Relaxed structures from a DFT study of these cases:
- the reaction La(dmae)2* + F* + Hdmae(g) → La(dmae)3* + HF(g) (dmae = 2-dimethylaminoethoxide) at a top La atom (originally bonded to 9 F) on LaF3(0001)
- the reaction La(dmae)3* → La vacancy + La(dmae)3(g) (dmae = 2-dimethylaminoethoxide) at a top La atom (originally bonded to 9 F) on LaF3(0001)
- the reaction La* + 3 F* → La vacancy + LaF3(g) at a top La atom (originally bonded to 9 F) on LaF3(0001)
- the reaction La* + 3 F* + 3 Hdmae(g) → La vacancy + La(dmae)3(g) + 3 HF(g) (dmae = 2-dimethylaminoethoxide) at a top La atom (originally bonded to 9 F) on LaF3(0001)
- the etch reaction LaF3(s) + 3 Hdmae(g) → La(dmae)3(g) + 3 HF(g) (dmae = 2-dimethylaminoethoxide) of bulk LaF3 (P-3c1)
- a top La atom (originally bonded to 9 F) carrying 2 dmae (the surface has 2 F fewer; dmae = 2-dimethylaminoethoxide) on LaF3(0001)
- a top La atom (originally bonded to 9 F) carrying 3 dmae (the surface has 3 F fewer; dmae = 2-dimethylaminoethoxide) on LaF3(0001)

They can include metastable forms and reference structures, such as a clean host or a free molecule. Learned potentials proposed many of the starting structures, and made any amorphous part.

A slab (C12F78H30La27N3O3), relaxed in r2SCAN+rVV10 with the first 24 atoms held:
153
Lattice="12.3864 0 0 6.1932 10.727 0 0 0 30" pbc="T T F"
F 9.851 0.834 6.003
F 6.738 0.966 6.004
F 1.99 1.778 6.003
F 3.66 4.408 6.004
F 12.938 4.535 6
F 8.18 5.353 6.004
F 9.845 7.982 6
F 6.738 8.114 6.003
F 14.376 8.937 6
F 10.323 3.577 6.57
F 16.513 7.152 6.57
F 10.322 10.725 6.57
F 0 0 7.025
F 6.193 3.575 7.03
F 12.386 7.151 7.018
La 8.314 2.275 7.205
La 4.007 2.389 7.205
La 12.455 2.486 7.204
La 14.505 5.848 7.205
La 10.198 5.968 7.205
La 6.259 6.062 7.205
La 8.312 9.424 7.204
La 16.392 9.543 7.204
La 12.455 9.638 7.205
F 8.261 -0.001 8.01
F 2.062 3.573 8.014
F 8.255 7.156 8.016
F 2.284 0.899 8.416
F 5.84 1.156 8.418
F 10.466 1.526 8.404
F 8.467 4.474 8.414
F 12.029 4.72 8.407
F 4.275 5.091 8.403
F 14.66 8.057 8.417
F 5.838 8.306 8.412
F 10.467 8.68 8.422
F 8.123 2.126 9.61
F 12.661 2.34 9.604
F 3.988 2.627 9.615
F 14.302 5.71 9.59
F 6.473 5.95 9.598
F 10.189 6.214 9.592
F 8.092 9.323 9.63
F 12.683 9.538 9.608
F 16.4 9.801 9.604
F 10.314 3.582 10.375
F 16.509 7.15 10.355
F 10.337 10.723 10.371
La 10.292 1.229 10.819
La 12.385 4.723 10.815
La 4.103 4.794 10.821
La 8.29 4.795 10.84
La 6.187 8.281 10.84
La 14.483 8.364 10.84
La 6.199 1.132 10.855
La 2.118 1.188 10.855
F 6.192 3.563 10.874
F 12.395 7.149 10.873
La 10.299 8.376 10.868
F 6.192 10.717 10.993
F 2.061 3.565 11.279
F 8.263 7.168 11.272
F 14.474 10.722 11.308
F 12.11 2.464 12.039
F 10.44 5.717 12.026
F 14.626 6.178 12.027
F 16.584 9.216 12.042
F 4.238 2.075 12.088
F 8.404 2.6 12.071
F 5.926 5.991 12.05
F 12.126 9.57 12.074
F 8.523 9.772 12.119
F 3.894 4.467 13.211
F 8.142 5.16 13.227
F 10.231 0.905 13.256
F 6.538 1.125 13.284
F 1.875 1.424 13.309
F 12.648 4.836 13.266
F 10.258 8.06 13.302
F 6.509 8.432 13.265
F 14.282 8.518 13.326
F 10.276 3.565 13.638
F 4.203 7.085 13.686
F 4.153 0.034 13.828
La 12.253 2.479 14.42
F 6.253 3.601 14.442
La 10.301 5.85 14.421
La 14.585 5.958 14.408
La 16.537 9.372 14.405
La 8.344 2.336 14.462
La 4.101 2.355 14.488
La 6.207 6.033 14.528
La 8.355 9.63 14.563
La 12.331 9.617 14.558
F 12.355 0.039 14.768
F 12.416 7.135 14.846
F 14.34 3.574 15.015
F 14.557 10.649 15.001
F 8.301 7.195 15.053
F 8.703 4.435 15.621
F 10.336 1.806 15.726
F 11.762 4.473 15.703
O 4.156 5.055 15.683
F 15.144 7.855 15.742
F 5.725 8.156 15.68
O 5.906 1.137 15.794
F 10.318 8.921 15.75
O 2.629 0.94 15.878
H 12.637 1.508 17.014
H 6.076 3.653 17.109
C 3.934 5.169 17.061
C 5.915 1.144 17.197
C 2.405 1.434 17.165
H 2.511 2.533 17.188
H 15.319 5.588 17.289
N 6.325 5.72 17.308
H 17.366 10.637 17.26
H 8.339 0.014 17.435
H 4.778 7.105 17.39
N 12.824 9.495 17.355
H 3.948 4.178 17.545
H 13.133 7.429 17.504
H 7.072 7.655 17.541
H 11.431 7.937 17.513
H 10.864 10.159 17.499
H 6.869 1.543 17.582
H 5.14 1.814 17.609
H 7.695 4.166 17.575
H 8.292 6.372 17.594
H 14.843 9.011 17.575
C 1.017 1.129 17.696
C 6.635 4.354 17.723
C 4.958 6.081 17.714
C 11.853 10.504 17.805
H 3.143 1.04 17.88
C 7.283 6.649 17.9
C 12.431 8.179 17.868
C 14.164 9.811 17.862
N 6.966 10.429 17.877
C 17.928 10.208 18.092
H 5.334 9.14 18.155
H 13.257 1.676 18.649
H 6.374 4.184 18.78
H 4.858 6.031 18.813
H 8.793 9.944 18.813
H 11.87 10.587 18.908
H 7.228 6.628 19
H 12.437 8.167 18.969
C 7.723 9.935 19.022
H 14.15 9.903 18.96
H 17.571 10.694 19.018
H 7.43 8.911 19.242
H 7.537 10.545 19.925

A slab (C12F78H30La27N3O3), relaxed in r2SCAN+rVV10 with the first 24 atoms held:
153
Lattice="12.3864 0 0 6.1932 10.727 0 0 0 30" pbc="T T F"
F 9.851 0.834 6.003
F 6.738 0.966 6.004
F 1.99 1.778 6.003
F 3.66 4.408 6.004
F 12.938 4.535 6
F 8.18 5.353 6.004
F 9.845 7.982 6
F 6.738 8.114 6.003
F 14.376 8.937 6
F 10.323 3.577 6.57
F 16.513 7.152 6.57
F 10.322 10.725 6.57
F 0 0 7.025
F 6.193 3.575 7.03
F 12.386 7.151 7.018
La 8.314 2.275 7.205
La 4.007 2.389 7.205
La 12.455 2.486 7.204
La 14.505 5.848 7.205
La 10.198 5.968 7.205
La 6.259 6.062 7.205
La 8.312 9.424 7.204
La 16.392 9.543 7.204
La 12.455 9.638 7.205
F 8.268 0.001 8.002
F 14.445 3.569 8.001
F 8.252 7.162 8.001
F 2.279 0.886 8.423
F 5.842 1.179 8.409
F 10.473 1.535 8.41
F 8.448 4.467 8.391
F 12.03 4.736 8.434
F 4.29 5.077 8.408
F 14.658 8.044 8.427
F 5.832 8.309 8.412
F 10.473 8.671 8.43
F 8.154 2.128 9.605
F 12.66 2.34 9.619
F 3.946 2.605 9.612
F 14.367 5.653 9.606
F 6.478 5.995 9.588
F 10.09 6.184 9.599
F 8.095 9.317 9.632
F 12.701 9.612 9.6
F 16.414 9.792 9.605
F 10.331 3.606 10.433
F 16.486 7.128 10.422
F 10.349 10.706 10.418
F 12.379 7.149 10.563
F 6.181 3.566 10.709
La 6.218 1.137 10.829
La 10.301 1.236 10.828
La 4.069 4.762 10.822
La 8.277 4.79 10.791
La 6.173 8.292 10.822
La 2.118 1.171 10.864
La 12.425 4.74 10.859
La 10.284 8.342 10.869
La 14.449 8.356 10.857
F 6.191 10.718 10.984
F 2.052 3.53 11.282
F 8.234 7.173 11.267
F 14.491 10.722 11.281
F 5.92 5.936 12.024
F 16.609 9.22 12.044
F 4.273 2.098 12.077
F 12.098 2.454 12.078
F 8.381 2.62 12.056
F 10.587 5.835 12.056
F 14.42 6.204 12.08
F 12.151 9.407 12.067
F 8.484 9.785 12.127
F 8.259 5.299 13.132
F 6.633 0.958 13.208
F 3.669 4.446 13.197
F 10.245 0.917 13.28
F 10.16 8.082 13.323
F 6.479 8.377 13.314
F 14.326 8.605 13.315
F 1.895 1.451 13.37
F 12.674 4.738 13.37
F 10.215 3.62 13.699
F 4.128 7.004 13.665
F 4.218 0.048 13.846
F 6.217 3.574 13.851
La 10.275 5.897 14.439
La 6.276 5.973 14.384
La 16.545 9.31 14.393
La 8.263 2.318 14.451
La 4.087 2.4 14.468
La 12.191 2.483 14.455
La 12.403 9.628 14.541
La 14.584 5.902 14.569
La 8.404 9.625 14.586
F 12.366 0.008 14.81
F 12.417 7.134 14.78
F 14.603 10.644 15.012
F 8.295 7.202 15.12
F 14.308 3.533 15.196
F 8.221 4.48 15.548
O 4.445 4.854 15.583
O 6.087 1.428 15.659
F 5.529 7.848 15.712
F 15.04 7.928 15.723
F 10.293 1.881 15.758
F 11.644 4.512 15.767
F 10.407 8.912 15.753
O 2.77 0.865 15.959
C 4.757 4.914 16.955
C 6.088 1.529 17.058
H 5.601 4.25 17.2
H 5.072 5.929 17.24
H 12.069 0.221 17.278
C 2.363 1.024 17.283
H 5.368 9.252 17.35
N 12.855 9.846 17.323
H 8.424 0.285 17.397
H 1.415 1.591 17.353
H 7.046 1.934 17.43
H 5.321 2.238 17.419
H 3.166 3.566 17.37
H 12.906 7.757 17.419
N 7.439 9.524 17.409
H 10.96 10.65 17.38
H 6.897 7.508 17.537
H 14.854 9.269 17.486
H 11.308 8.47 17.642
C 5.762 0.206 17.717
H 13.344 4.053 17.665
N 14.867 5.492 17.705
H 8.63 7.824 17.714
C 6.082 9.979 17.729
C 3.555 4.501 17.776
C 14.216 10.088 17.808
H 3.093 1.612 17.867
C 12.362 8.583 17.878
H 16.067 7.203 17.995
C 7.633 8.183 17.967
H 9.376 9.915 18
C 8.416 10.43 18.018
H 12.835 5.64 18.228
C 13.645 4.912 18.263
C 15.266 6.66 18.493
H 14.426 7.334 18.607
H 5.744 0.323 18.817
H 3.842 4.318 18.829
H 5.951 10.064 18.821
H 14.226 10.15 18.908
H 12.5 8.545 18.971
H 7.521 8.189 19.064
H 8.161 10.621 19.077
H 13.789 4.594 19.309
H 15.603 6.356 19.499

A slab (C12F78H30La27N3O3), relaxed in r2SCAN+rVV10 with the first 24 atoms held:
153
Lattice="12.3864 0 0 6.1932 10.727 0 0 0 30" pbc="T T F"
F 9.851 0.834 6.003
F 6.738 0.966 6.004
F 1.99 1.778 6.003
F 3.66 4.408 6.004
F 12.938 4.535 6
F 8.18 5.353 6.004
F 9.845 7.982 6
F 6.738 8.114 6.003
F 14.376 8.937 6
F 10.323 3.577 6.57
F 16.513 7.152 6.57
F 10.322 10.725 6.57
F 0 0 7.025
F 6.193 3.575 7.03
F 12.386 7.151 7.018
La 8.314 2.275 7.205
La 4.007 2.389 7.205
La 12.455 2.486 7.204
La 14.505 5.848 7.205
La 10.198 5.968 7.205
La 6.259 6.062 7.205
La 8.312 9.424 7.204
La 16.392 9.543 7.204
La 12.455 9.638 7.205
F 8.258 -0.001 8.016
F 2.063 3.574 8.022
F 8.255 7.154 8.024
F 2.29 0.905 8.409
F 5.839 1.139 8.421
F 10.456 1.53 8.402
F 8.481 4.48 8.415
F 12.03 4.71 8.403
F 4.263 5.099 8.396
F 14.665 8.064 8.412
F 5.84 8.297 8.416
F 10.459 8.686 8.426
F 8.097 2.144 9.608
F 12.654 2.321 9.603
F 4.021 2.639 9.606
F 14.275 5.739 9.588
F 6.465 5.91 9.593
F 10.231 6.226 9.595
F 8.077 9.339 9.627
F 12.673 9.508 9.622
F 16.411 9.808 9.6
F 4.133 7.153 10.339
F 10.314 3.582 10.358
F 10.331 10.719 10.356
La 2.111 1.174 10.845
La 10.297 1.232 10.819
La 12.375 4.729 10.816
La 4.114 4.801 10.813
La 8.289 4.786 10.842
La 6.193 8.289 10.849
La 14.491 8.355 10.835
La 6.19 1.129 10.859
La 10.305 8.38 10.885
F 6.193 3.557 10.968
F 12.396 7.155 10.975
F 18.572 10.718 11.025
F 2.066 3.569 11.27
F 8.268 7.158 11.262
F 14.468 10.72 11.302
F 12.115 2.499 12.042
F 10.376 5.702 12.027
F 5.962 6.033 12.037
F 14.672 6.155 12.014
F 16.559 9.212 12.036
F 4.191 2.055 12.066
F 8.448 2.568 12.057
F 12.106 9.637 12.098
F 8.525 9.717 12.114
F 10.276 0.9 13.249
F 4.05 4.493 13.2
F 12.595 4.952 13.241
F 6.477 1.211 13.319
F 1.815 1.342 13.259
F 8.106 5.023 13.26
F 10.342 8.054 13.337
F 6.476 8.47 13.274
F 14.238 8.49 13.311
F 10.322 3.554 13.635
F 4.187 7.093 13.658
F 4.088 0.021 13.814
La 4.095 2.351 14.447
La 8.384 2.38 14.439
La 12.276 2.425 14.429
La 10.345 5.833 14.424
La 14.56 5.99 14.39
La 16.516 9.364 14.401
La 6.164 5.995 14.509
F 6.268 3.568 14.632
La 8.316 9.633 14.59
La 12.295 9.633 14.573
F 14.357 3.6 14.805
F 18.508 10.723 14.813
F 14.522 10.689 14.936
F 8.3 7.171 14.981
F 12.408 7.157 14.966
F 10.332 1.785 15.721
F 8.828 4.421 15.662
F 11.845 4.435 15.685
O 4.101 5.073 15.672
F 15.129 7.867 15.708
F 5.691 8.086 15.683
O 5.676 1.034 15.815
O 2.449 1.068 15.825
F 10.293 9.012 15.812
H 12.337 1.1 17.042
H 1.834 2.665 16.996
C 2.066 1.586 17.069
H 6.014 3.434 17.126
C 3.931 5.113 17.061
H 4.525 0.088 17.24
C 5.339 0.821 17.161
N 6.363 5.502 17.277
H 15.352 5.576 17.348
H 4.903 6.972 17.439
H 7.246 7.392 17.436
H 15.201 10.349 17.417
H 7.676 3.896 17.491
H 3.901 4.094 17.485
H 8.368 6.027 17.535
N 13.197 9.752 17.511
H 4.973 1.746 17.64
H 17.486 9.904 17.573
C 0.838 0.919 17.656
C 6.632 4.125 17.693
C 5.028 5.928 17.726
H 14.954 8.614 17.697
H 7.354 1.06 17.778
H 2.882 1.514 17.803
C 7.385 6.389 17.834
H 12.751 7.723 17.751
H 11.351 8.792 17.846
N 7.158 10.197 17.8
C 6.538 0.349 17.946
C 14.59 9.608 17.937
C 12.399 8.687 18.123
C 5.883 9.698 18.301
H 9.19 10.144 18.335
H 5.928 8.624 18.463
H 13.021 1.389 18.639
C 8.221 9.858 18.74
H 6.432 3.988 18.768
H 4.947 5.849 18.825
H 7.334 6.419 18.934
H 8.231 8.781 18.906
H 6.323 0.345 19.03
H 14.688 9.783 19.022
H 12.489 8.699 19.222
H 17.992 10.184 19.253
H 8.082 10.358 19.715
